First-principles data

RPBE on rescaled rev-vdW-DF2 geometries predicts that one Cu atom filling a single Ni vacancy 1.6 Å beneath the Ni/Si-terminated (010) facet of NiSi (axis convention b < a < c) (remark: the same calculation in rev-vdW-DF2 missed its lab check on pure metals) has an E_f(Cu_Ni) vs. solid Cu and FM bulk Ni of 1.19 eV and an impurity segregation energy, E(this site) − E(same site type 5.0 Å deep) of -0.07 eV.
CCSD(T)//ωB97X-D3(BJ) predicts that the gas-phase dissociative electron attachment e⁻ + V(O)Me3 → VMe3 + O⁻ (remark: not checked against measurements; some of this molecule's thresholds have a large triples correction) has a thermochemical threshold at 0 K of 5.75 eV.
DFT-r2SCAN predicts that an O atom (bonded to 1 In, 1 Ga and 1 Zn; 3.97 Å from the defect) at interstitial H (charge -1; as H on metal; nearest metals In at 1.8 Å, In at 2.0 Å, Ga at 2.7 Å, Zn at 2.7 Å and Zn at 3.0 Å) in amorphous InGaZnO4 (remark: not checked against measurements; a learned potential made the glass; usually not the lowest form at this charge; includes a lasting rearrangement of the glass; without the cell's charged background, about 0.2 eV higher per unit of positive charge; with the core hole its sign may differ) has an initial-state O 1s core-level shift (CLS) from the mean O binding energy in the defect-free film of -0.04 eV and an initial-state O 1s core-level shift (CLS) from the same atom's binding energy in the pristine structure of -0.09 eV.
transition-state theory on r²SCAN+rVV10 gives the reaction aniline → C6H6N* + H* (by C-H scission, on the surface's metal atoms) on bare TiN(100) (1.16 nm² cell, gas at 10 Pa) (remark: this method missed its lab check on sticking probabilities) an Arrhenius activation energy Ea with the adsorbed state as initial state, T = 250 °C of 1.33 eV, a log10 of the prefactor of the reaction from the adsorbed state in s⁻¹ at 250 °C of 12.7, a log10 of the rate constant from the adsorbed state in s⁻¹ at 250 °C of -0.1, a log10(k_−1/s⁻¹) for the reverse step at 250 °C of 6.6 and a log10 of the reaction probability at 250 °C of -5.8.
DFT-PBEsol gives N at the Σ13 (31-40)[0001] symmetric tilt grain boundary in hcp Ru (one solute atom per 0.83 nm²) (remark: only its sign in r2SCAN was checked against measurements) a Rice-Wang change in work of separation per solute atom, solute left in its as-cleaved position (negative if embrittling) of -1.01 eV.
r²SCAN-D4//ωB97X-D3(BJ) predicts that Ru⁻ formation via the gas-phase ion-pair process Ru(PH₃) + e → Ru⁻ + PH₃⁺ + e (remark: not checked against measurements; a species has a lower, rearranged form; an atom's spin-orbit lowering may be too small) has a thermochemical threshold at 0 K of 9.96 eV.
PBEsol on r²SCAN geometries predicts that niobium in place of an titanium atom in amorphous Ti₄₂C₁₇N₄₁ (averaged over sites) (remark: not checked against measurements; a learned potential made the glass) has a substitution energy with bulk Nb and bulk Ti as reference states of 0.88 eV.
r²SCAN+rVV10 gives one He atom in hydrogenated amorphous SiCN with 21 atomic percent hydrogen (simulated as Si₄₆N₃₂C₂₆H₂₈) (in the ring of 8 Si, 4 C and 4 N atoms forming one cell's bottleneck, centered 1.65 Å from the closest atom of the undeformed glass, with a closest contact of 1.86 Å between He and H) (remark: not checked against measurements; the glass is a bond-switching model) a permeation barrier (highest point on the lowest-barrier path through the glass, relative to the free gas) of 0.48 eV, a bottleneck energy of the easiest diffusion path through the glass, relative to the most stable site of 0.53 eV and a change in the permeation barrier due to zero-point motion of 0.05 eV.